DFT results

Q: What does LDA give for MoCo<sub>2</sub>Pt [No. 139] (P = 7.5 GPa)?
A: The density of states within about 0.4 eV of the Fermi level is 1.224 states/eV per atom and the largest spin moment on one atom is 0.419 μB.